hybrid DFT (HSE06) gives a (010)-oriented surface of double perovskite IrZnLa2O6 (8.6 Å thick film) a mean nearest-neighbour (NN) spacing of 2.053 Å, an extent of the slab's atomic coordinates along the surface normal of 7.722 Å and a smallest interatomic separation of 1.910 Å.